DFT results

When Cu self-diffusion along the Σ13 (431)[-111] symmetric tilt grain boundary in fcc Cu is calculated with RPBE (remark: the same calculation in r2SCAN missed its lab check), the Cu vacancy migration energy along [-111] is 0.83 eV, the Cu vacancy migration energy along [2-57] is 0.83 eV, the Cu SIA migration energy along [-111] is 0.87 eV and the Cu SIA migration energy along [2-57] is 0.87 eV.
We ran r2SCAN on Cu self-diffusion along the coincidence interface of Cu(111) with Si-terminated 3C-SiC(111) (13:9 coincidence cell, rotation angle 13.9°, SiC strained by -1.4% and -1.4%) (remark: this method missed its lab check; an idealized interface) and found that its Cu vacancy migration energy along [-101] is 0.63 eV, its Cu vacancy migration energy along [1-21] is 0.63 eV, its Cu SIA migration energy along [-101] is 0.62 eV and its Cu SIA migration energy along [1-21] is 0.62 eV.
When Cu self-diffusion along the coincidence interface of Cu(111) with two sheets of 2H-MoS2 (19:12 coincidence cell, rotation angle 6.6°, MoS2 strained by -0.2% and -0.2%) is calculated with RPBE+D4 (remark: the same calculation in r2SCAN missed its lab check; an idealized interface), the Cu vacancy migration energy along [-101] is 0.80 eV, the Cu vacancy migration energy along [1-21] is 0.80 eV, the Cu SIA migration energy along [-101] is 0.93 eV and the Cu SIA migration energy along [1-21] is 0.93 eV.
When Cu self-diffusion along the coincidence interface of Cu(111) with Mo(110) (near-coincidence match 10:8, rotated through 5.3°, Mo layer strained in plane by 0.3% and -1.7%) is calculated with PBEsol (remark: the same calculation in r2SCAN missed its lab check; an idealized interface), the Cu vacancy migration energy along [-101] is 0.57 eV, the Cu vacancy migration energy along [1-21] is 0.77 eV, the Cu SIA migration energy along [-101] is 0.51 eV and the Cu SIA migration energy along [1-21] is 0.59 eV.
We ran r2SCAN on Cu self-diffusion along the coincidence interface of Cu(111) with Al-terminated wurtzite AlN(0001) (13:9 coincidence cell, rotation angle 13.9°, AlN strained by -2.2% and -2.2%) (remark: this method missed its lab check; an idealized interface) and found that its Cu vacancy migration energy along [-101] is 0.75 eV, its Cu vacancy migration energy along [1-21] is 0.75 eV, its Cu SIA migration energy along [-101] is 0.48 eV and its Cu SIA migration energy along [1-21] is 0.48 eV.